Simulation summary

gas-phase reaction Mo(C6H6)(CO)3 → Mo(C6H6)(CO)2 + CO
functional: ωB97M(2)//PBE0-D3(BJ)
remark: the same calculation in ωB97M-V missed its lab check
Δ_rH(298 K): 215.8 kJ mol⁻¹

gaseous CuCp(OH), name: (cyclopentadienyl)(hydroxo)copper
functional: binary-encounter-Bethe (BEB) theory on Hartree-Fock orbitals with an ωB97M-V threshold
remark: not checked against measurements; Hartree-Fock's electronic state may differ from DFT's
Maxwell-averaged electron ionisation rate coefficient ⟨σv⟩ at T_e = 2 eV: 5.3e-16 m³/s
Maxwell-averaged electron ionisation rate coefficient ⟨σv⟩ at T_e = 3 eV: 3.5e-15 m³/s
Maxwell-averaged electron ionisation rate coefficient ⟨σv⟩ at T_e = 5 eV: 1.9e-14 m³/s
Maxwell-averaged electron ionisation rate coefficient ⟨σv⟩ at T_e = 10 eV: 9.6e-14 m³/s

reaction CH3C(CH2)CH2* → tmm* + H* on Al-terminated RuAl(100), tmm: trimethylenemethane
functional: r²SCAN+rVV10//rev-vdW-DF2
remark: the same calculation in rev-vdW-DF2 missed its lab check
forward barrier E_a,fwd, referenced to the adsorbed reactant: 0.97 eV

hydroxylated (0001) surface of wurtzite ZnO with 5.6 bridging OH groups per nm², reaction OH* + BuSH → SBu* + H2O (BuSH = butanethiol), A = 1.08 nm², P = 10 Pa
functional: transition-state theory on optB88-vdW//r²SCAN+rVV10
remark: not checked against measurements; an upper limit; the polar slab has an unscreened field; with estimated vibrations
Arrhenius activation energy of the gaseous product's desorption step, 250 °C: 1.06 eV
250 °C desorption rate constant of the gaseous product, as log10(k/s⁻¹): 5.6

FeSi-type ruthenium monosilicide (space group P2₁3, cubic), F_Si
functional: DD-RSH-CAM
remark: an unsure finite-size correction; spin-orbit coupling matters here, and is left out; a charge may not be stable; this method missed its lab check
charge-state transition level (+1/0) referenced to the VBM: 0.15 eV
charge-state transition level (+1/0) under the CBM: 0.31 eV
charge-state transition level (0/-1) referenced to the VBM: 0.17 eV
charge-state transition level (0/-1) under the CBM: 0.29 eV

first transition state in the aqueous cleavage of the Ge-Ge bond of Ge(GeH3)F2-GeH3 (a cluster model of germanium) by HF, 3 further explicit waters, etchant at 1 mol/L, direct path with no adduct; at this point: Ge-F forms, Ge-Ge breaks and 2 H transfers
functional: ωB97M-V/SMD//B3LYP-D4
remark: the vibrations don't confirm a saddle
Wiberg bond index of the Ge–Ge bond to the leaving group: 0.06
IAO partial charge of the central Ge: 1.45 e
leaving-germanium IAO charge: -0.35 e
Wiberg bond index of the forming Ge–F bond: 0.61

RuCl(CO)* → Ru(CO)* + Cl* on Ru(0001)
functional: rev-vdW-DF2
remark: this method missed its lab check
forward barrier E_a,fwd, referenced to the adsorbed reactant: 0.35 eV

gas-phase reaction e + FeF(CO) → Fe(CO) + F⁺ + 2e
functional: CCSD(T)//ωB97X-D3(BJ)
remark: not checked against measurements; a ground state's spin is unsure
reaction threshold energy from thermochemistry at 0 K: 23.16 eV

clean W(100), one impact of a neutral 25 eV He atom, perpendicular impact on a slab at 0 K, lateral offsets of 1.19 Å from an uppermost W and 1.11 Å from W lying 1.5 Å below the top, depth positive below the highest host atom
functional: r²SCAN molecular dynamics
remark: one trajectory, not a mean
kinetic energy of the target slab 82.1 fs into the simulation: 0.53 eV

net reaction CoH(PF₃)₄(g) + AlH(CH₃)₂(g) = CoAl(s) + 4PF₃(g) + 2CH₄(g)
functional: optB88-vdW//rev-vdW-DF2
remark: this method missed its lab check, putting depositions too far uphill
electronic contribution to the reaction energy: -0.80 eV
free energy change of the reaction at 200 °C, 1 bar of each gas: -3.47 eV
free energy change of the reaction at 300 °C, 1 bar of each gas: -4.01 eV
free energy change of the reaction at 400 °C, 1 bar of each gas: -4.53 eV

titanium(III) nitride (space group Fm-3m, cubic), free-standing [111] NW (diameter 0.48 nm), 14 atoms per unit cell, composition Ti₇N₇
functional: PBEsol on rescaled r²SCAN geometries
remark: another spin state competes
highest atom-resolved magnetic moment: 0.15 μB
minimum atomic magnetic moment m_min (negative when opposite to the largest moment): -0.11 μB
Σμ_i over all atoms in the 14-atom cell: 0.22 μB

e + GaF(OH)₂ → OH + GaF(OH)+ + 2e (dissociative ionization, gas phase)
functional: r²SCAN-D4//ωB97X-D3(BJ)
remark: not checked against measurements
reaction threshold energy from thermochemistry at 0 K: 12.72 eV

the aqueous cleavage of the Si-Si bond of SiH2-SiH2 in the ring SiH2(SiH2)3 (a cluster model of amorphous silicon) by OH⁻, 3 further explicit waters, etchant at 1 mol/L, direct path with no adduct
functional: ωB97M-V/SMD//B3LYP-D4
remark: this method missed its lab check
ΔG(separated reactants → reactant complex) at 25 °C: 30.7 kJ mol⁻¹
free energy of activation for step 1 (Si-Si bond rupture with Si-O bond formation) relative to the separate reactants at 25 °C: 52.8 kJ mol⁻¹
G(intermediate) − G(separated reactants) at 25 °C (bond broken, new group on the center): -26.1 kJ mol⁻¹
relative Gibbs energy of TS2 (hydrogen transfer, 25 °C, separated reactants as zero): -8.2 kJ mol⁻¹
Gibbs energy ΔG of the post-reactive complex relative to the reactants at infinite separation (25 °C): -122.7 kJ mol⁻¹

bare a-InGaZnO₄, surface Zn atom (bonded to 3 O, and to N of the adsorbate; 1.5 Å below the adsorbate-free surface's top heavy atom) beside intact adsorbed trisilylamine, surface coverage 0.86 nm⁻²
functional: r²SCAN ΔSCF on r²SCAN+rVV10 geometries
remark: its lab check passed, but had no case like this; one small patch, and a learned potential made the glass; its calibration, in a metal, may not carry over; at best metastable, as a reacted form is lower
E_B(Zn 2p3/2) (adsorbate-free surface E_vac = 0, calibrated to one experimental line): 1027.44 eV

OH-terminated amorphous HfO₂ (6.7 OH nm⁻²), (cyclopentadienyl)tris(dimethylamido)hafnium adsorbed on a full inhibitor layer of bis(dimethylamino)dimethylsilane (bound by SiMe2(NMe2)2 + H* → SiC4H12N* + C2H7N; 1.7 per nm²), A = 1.19 nm², P = 10 Pa
functional: transition-state theory on r²SCAN+rVV10
remark: not checked against measurements; one patch of a glass that a learned potential made; with estimated vibrations
log10 θ_eq of the intact molecule at 250 °C, neglecting reactions: -8.5

gas-phase reaction Zn(NEt2)2 → Zn(NHEt)(NEt2) + C2H4
functional: ωB97M(2)//PBE0-D3(BJ)
remark: not checked against measurements
ΔH_rxn at 298 K: 85.9 kJ mol⁻¹

otherwise H-covered 4H-SiC(0001) with bilayer steps, reaction SiHCl(g) → SiHCl* (addition to dangling bonds; the Si atom bridges the two sites) at two neighbouring atoms of a step's edge (bare C and bare C), 2.62 nm² cell
functional: ωB97M-V//r²SCAN+rVV10
remark: not checked against measurements
E_rxn (product vs. separated reactants): -3.70 eV

clean Cu(111), reaction SiH(NMe2)3 → SiH(NMe2)2* + NMe2* (SiH(NMe2)3 = tris(dimethylamino)silane), lateral cell area: 0.88 nm²
functional: rev-vdW-DF2//r²SCAN+rVV10
remark: r2SCAN+rVV10 missed its lab check on barriers
energy barrier with respect to the adsorbed state: 1.00 eV
transition-state level, with the zero of energy at the separated reactants: 0.25 eV

the gas-phase ion-pair formation e⁻ + AsOCl3 → AsOCl2⁺ + Cl⁻ + e⁻
functional: PBE0-D3(BJ)//ωB97X-D3(BJ)
remark: not checked against measurements
reaction threshold energy from thermochemistry at 0 K: 8.93 eV

tungsten monocarbide (space group P-6m2, hexagonal), free-standing [2-1-10] NW (diameter 0.43 nm), 4 atoms per unit cell, composition W₂C₂
functional: RPBE on rescaled r²SCAN geometries
remark: partly reconstructed from the ideal cut
g(E_F), electronic density of states per atom at the Fermi level: 0.469 states/(eV atom)

vapor-phase conversion of SiF₄ and AlH(CH₃)₂ into SiHF₃ and Al(CH₃)₂F by exchange of ligands
functional: transition-state theory with Eckart tunneling on CCSD(T)//ωB97X-D3(BJ)
remark: not checked against measurements; overstated, as the saddle lies below the reactants
log10 of the bimolecular rate constant in cm³/(molecule·s) at 100 °C (high-pressure limit): -13.4
log10 of the bimolecular rate constant in cm³/(molecule·s) at 200 °C (high-pressure limit): -13.6
log10 of the bimolecular rate constant in cm³/(molecule·s) at 300 °C (high-pressure limit): -13.8
log10 of the bimolecular rate constant in cm³/(molecule·s) at 400 °C (high-pressure limit): -13.8

amorphous In-Zn oxide (In:Zn = 5:1), O atom (bonded to 3 In and 1 Zn; 2.61 Å from the defect) at an O vacancy holding one H (charge +1; as H on metal; the missing O was bonded to 4 In; nearest metals In at 2.2 Å, In at 2.3 Å, In at 2.5 Å, In at 2.7 Å and Zn at 2.9 Å)
functional: LAK on r²SCAN geometries
remark: such values missed their lab check; a learned potential made the glass
¹⁷O quadrupolar coupling constant C_Q: -1.30 MHz

zinc blende ZnSe (space group F-43m, cubic), As_Zn
functional: G0W0@r²SCAN + r²SCAN relaxation energies
remark: the host's gap may be too narrow; not converged with the cell's size; not checked against measurements
charge-state transition level (+1/0) referenced to the VBM: 1.92 eV
charge-state transition level (0/-1) referenced to the VBM: 2.37 eV
measured: ZnSe (F-43m): defect level above the valence band = 110 meV, or 0.11 eV (for As, acceptor, approximate value)

(101)-oriented α-cristobalite SiO₂ with 4.9 single surface silanol groups per square nanometer, etch step (*O)SiF3 + H2(g) → *OH + SiHF3(g) (H2 breaking the last Si-O back bond; once the site has reacted with 2 HF), periodic slab with a lateral area of 1.63 nm²
functional: HSE06-D3(BJ)//r²SCAN+rVV10 with a CCSD(T) cluster correction
remark: r2SCAN+rVV10 missed its lab check on barriers
reaction barrier measured from the adsorbed initial state: 2.59 eV
transition-state energy minus the sum of the isolated reactant energies: 2.51 eV
E(TS) − E(adsorbed products): 1.51 eV
effective barrier (largest energy rise from an earlier to a later state along the pathway, including desorption): 2.59 eV